| Compound | Space group | System | Functional | Remark | Result |
|---|---|---|---|---|---|
| Rb2Cu2HfS4 | C222, no. 21 | -1.5% uniaxial strain along [001] | PET-MAD-S 1.6 (machine-learned potential) | - | strain-induced change in total energy 1.189 meV/atom; uniaxial tensile stress (negative in compression) -1.047 GPa |
| GeSi2 | I4_1/amd, no. 141 | +2% uniaxial strain along [100] | r2SCAN | - | strain-induced change in total energy 4.124 meV/atom; uniaxial tensile stress (negative in compression) 3.215 GPa |
| IrSnTe | P2_1/c, no. 14 | -4.5% biaxial strain in the (001) plane, other dimensions held | r2SCAN | doubtful: two programs disagree under PBEsol | strain-induced change in total energy 98.81 meV/atom |
| rock-salt CaO | Fm-3m | +0.8% uniaxial strain along [110] | PET-OMat-S (machine-learned potential) | - | strain-induced change in total energy 0.482 meV/atom; uniaxial tensile stress (negative in compression) 1.387 GPa |
| Y5SbP4 | Immm, no. 71 | +4.5% shear strain between [010] and [001] | SevenNet-0 (machine-learned potential) | - | strain-induced change in total energy 3.514 meV/atom; τ 1.019 GPa |
| Sc2AlN3 | C2/m, no. 12 | +2.25% shear strain between [010] and [100] | r2SCAN | - | strain-induced change in total energy 2.311 meV/atom; τ 3.162 GPa |
| Ba2TaSnO6 | P4/mmm, no. 123 | +1.5% uniaxial strain along [110] | MACE-MPA-0 (machine-learned potential) | - | strain-induced change in total energy 1.927 meV/atom; uniaxial tensile stress (negative in compression) 2.726 GPa |
| mercury telluride | F-43m, no. 216 | -4.5% biaxial strain in the (001) plane, other dimensions held | r²SCAN+SOC | - | strain-induced change in total energy 43.59 meV/atom; average in-plane normal stress (+ tensile, − compressive) -4.866 GPa |
| B3N2P | Imm2, no. 44 | -1.5% biaxial strain in the (100) plane, other dimensions held | SCAN+rVV10 | - | strain-induced change in total energy 9.104 meV/atom; average in-plane normal stress (+ tensile, − compressive) -12.61 GPa |
| germania | Ima2, no. 46 | +2% uniaxial strain along [100], other dimensions held | PBEsol | - | strain-induced change in total energy 2.564 meV/atom; uniaxial tensile stress (negative in compression) 2.162 GPa |
| ZB gallium arsenide | - | +3.6% uniaxial strain along [111], other dimensions held | MS2 | - | strain-induced change in total energy 13.26 meV/atom; uniaxial tensile stress (negative in compression) 4.983 GPa |
| silver aluminium sulfide | P3m1, no. 156 | +1.12% shear strain between [0001] and [11-20] | r2SCAN | - | strain-induced change in total energy 0.154 meV/atom; τ 0.251 GPa |